{"compound": "Au3O4", "space_group": "P21/c, No. 14", "method": "r2SCAN", "cell length a [Å]": 3.930, "cell parameter along the b axis [Å]": 9.101, "lattice constant c [Å]": 5.696, "crystallographic density Dx [g/cm³]": 11.10, "average distance from each atom to its closest neighbor [Å]": 2.035, "∠(a, c) of the conventional cell [degrees]": 105.8}
{"compound": "(100) AlGa2MgCa surface", "space_group": "I-4m2, No. 119", "system": "10.6-Å-thick slab", "method": "r2SCAN", "D(E) averaged from about 0.2 eV below to about 0.2 eV above EF [states/eV per atom]": 0.353}
{"compound": "K2CaHfSe4", "space_group": "P2/m", "system": "Rb substituting for K (site 2 of 2), 1 in 8", "method": "r2SCAN", "energy of substitution [eV]": 0.24}
{"compound": "SnAu4Mg2", "space_group": "C2/m, No. 12", "system": "neutral vacancy on the Au sublattice (V_Au) (next to 8 Au and 6 Mg), 42-atom host supercell, chemical potentials taken from the elemental phases", "method": "PBEsol", "remark": "doubtful", "E_f [eV]": 0.73}
{"compound": "In5AgMg4", "system": "(110)-oriented film, thickness t ≈ 9 Å", "method": "r2SCAN", "remark": "doubtful", "D(E) averaged from about 0.2 eV below to about 0.2 eV above EF [states/eV per atom]": 0.454}
{"compound": "(110) GaInIr2 surface", "space_group": "P4/mmm, No. 123", "system": "6.3-Å-thick slab", "method": "r2SCAN", "E_surf [J/m^2]": 1.67}
{"compound": "AlGaIrCa", "space_group": "R3m, No. 160", "method": "PBEsol", "D(E) averaged from about 0.4 eV below to about 0.4 eV above EF [states/eV per atom]": 0.425}
{"compound": "NbTe4", "space_group": "C2/c, No. 15", "system": "substitutional Pd on the Nb site (Pd_Nb), 1-in-6 replacement", "method": "LDA", "remark": "doubtful: it includes the strain energy of another functional's geometry", "energy of substitution [eV]": 2.32}